Calculated properties

With strained cells' levels (r²SCAN, without spin-orbit coupling), we obtain for stishovite (SiO2) (P42/mnm) (temperature: 300, bands: hse06, carriers: electrons, doping: 19) a conduction-band deformation potential of 17.6 eV. With strained cells' levels (r²SCAN, without spin-orbit coupling), we obtain for NbSeBr3 (P2/c) a conduction-band deformation potential of 0.9 eV. Calculations on Mg3BN3 (P4/mmm) with strained cells' levels (r²SCAN, without spin-orbit coupling) yield a conduction-band deformation potential of 4.7 eV. With strained cells' levels (r²SCAN, without spin-orbit coupling), we obtain for SnGeTe2 (No. 10) a conduction-band deformation potential of 2.3 eV. Calculations on NaInBiSb3 (No. 62) (temperature: 600, bands: hse06, carriers: electrons, doping: 19) with strained cells' levels (r²SCAN, without spin-orbit coupling) yield a conduction-band deformation potential of 2.7 eV. With strained cells' levels (r²SCAN, without spin-orbit coupling), we obtain for orthorhombic SnWO4 (temperature: 900, bands: hse06, carriers: electrons, doping: 19) a conduction-band deformation potential of 3.9 eV. With strained cells' levels (r²SCAN, without spin-orbit coupling), we obtain for Ag3Ge2Si3P6 (No. 217) (temperature: 900, bands: hse06, carriers: electrons, doping: 19) a conduction-band deformation potential of 1.4 eV. With strained cells' levels (r²SCAN, without spin-orbit coupling), we obtain for stannite Cu2ZnSiTe4 (No. 121) (temperature: 600, bands: hse06, carriers: electrons, doping: 19) a conduction-band deformation potential of 4.0 eV. Calculations on Bi2Se2S (No. 62) with strained cells' levels (r²SCAN, without spin-orbit coupling) yield a conduction-band deformation potential of 2.0 eV. Calculations on orthorhombic Sb2Se3 (Pnma) (temperature: 600, bands: hse06, carriers: electrons, doping: 19) with strained cells' levels (r²SCAN, without spin-orbit coupling) yield a conduction-band deformation potential of 2.6 eV. Calculations on CsKIn2Sb8 (No. 3) (temperature: 600, bands: hse06, carriers: electrons, doping: 19) with strained cells' levels (r²SCAN, without spin-orbit coupling) yield a conduction-band deformation potential of 1.7 eV. With strained cells' levels (r²SCAN, without spin-orbit coupling), we obtain for Pb2HfSe4 (No. 55) (temperature: 900, bands: hse06, carriers: electrons, doping: 19) a conduction-band deformation potential of 1.3 eV. Calculations on RhPTe (No. 198) (temperature: 600, bands: hse06, carriers: electrons, doping: 21) with strained cells' levels (r²SCAN, without spin-orbit coupling) yield a conduction-band deformation potential of 2.4 eV. Calculations on PdAsSe (Pbcn) (temperature: 600, bands: hse06, carriers: electrons, doping: 19) with strained cells' levels (r²SCAN, without spin-orbit coupling) yield a conduction-band deformation potential of 1.8 eV. Calculations on Cs4HgGa12Sb6P4 (No. 217) (temperature: 900, bands: hse06, carriers: electrons, doping: 19) with strained cells' levels (r²SCAN, without spin-orbit coupling) yield a conduction-band deformation potential of 2.7 eV. With strained cells' levels (r²SCAN, without spin-orbit coupling), we obtain for CuAgAsP3 (P21/c) (temperature: 600, bands: hse06, carriers: electrons, doping: 19) a conduction-band deformation potential of 2.2 eV.